{"compound": "Sc₂IrIn₈", "space_group": "P4/mmm", "method": "r2SCAN meta-GGA", "electric field gradient (EFG) Vzz at iridium nuclei [×10²¹ V/m²]": 5.65, "Ir quadrupolar asymmetry parameter ηQ": 0.00, "Ir quadrupolar coupling magnitude [MHz]": 112, "highest Ir NQR frequency [MHz]": 55.8}
{"compound": "Cu₅Au", "space_group": "Amm2", "method": "r2SCAN meta-GGA", "electric field gradient (EFG) Vzz at gold nuclei [×10²¹ V/m²]": -10.2, "Au quadrupolar asymmetry parameter ηQ": 0.00, "Au quadrupolar coupling magnitude [MHz]": 135, "highest Au NQR frequency [MHz]": 67.4}
{"compound": "Ca2Ir3Zn", "space_group": "R-3m", "method": "r2SCAN meta-GGA", "electric field gradient (EFG) Vzz at iridium nuclei [×10²¹ V/m²]": -25.9, "Ir quadrupolar asymmetry parameter ηQ": 0.60}
{"compound": "Y₈RhAu₂", "space_group": "C2/m", "method": "r2SCAN meta-GGA", "electric field gradient (EFG) Vzz at gold nuclei [×10²¹ V/m²]": -20.6, "Au quadrupolar asymmetry parameter ηQ": 0.59, "Au quadrupolar coupling magnitude [MHz]": 272, "highest Au NQR frequency [MHz]": 144}
{"compound": "CaIr₄P₃", "space_group": "P4/mmm", "method": "r2SCAN meta-GGA", "electric field gradient (EFG) Vzz at iridium nuclei [×10²¹ V/m²]": 4.67, "Ir quadrupolar asymmetry parameter ηQ": 0.84}
{"compound": "CsAuSiSe₃", "space_group": "C2/m", "method": "r2SCAN+rVV10", "electric field gradient (EFG) Vzz at gold nuclei [×10²¹ V/m²]": -52.3, "Au quadrupolar asymmetry parameter ηQ": 0.06}
{"compound": "LuNbOs₂", "space_group": "P4/mmm", "method": "r2SCAN meta-GGA", "electric field gradient (EFG) Vzz at osmium nuclei [×10²¹ V/m²]": 5.77, "Os quadrupolar asymmetry parameter ηQ": 0.00, "Os quadrupolar coupling magnitude [MHz]": 120, "highest Os NQR frequency [MHz]": 60.0}
{"compound": "Ba6IrPtAu2", "space_group": "R3", "method": "r2SCAN meta-GGA", "electric field gradient (EFG) Vzz at iridium nuclei [×10²¹ V/m²]": -1.22, "Ir quadrupolar asymmetry parameter ηQ": 0.00, "Ir quadrupolar coupling magnitude [MHz]": 24.1, "highest Ir NQR frequency [MHz]": 12.0, "electric field gradient (EFG) Vzz at platinum nuclei [×10²¹ V/m²]": -1.68, "Pt quadrupolar asymmetry parameter ηQ": 0.00}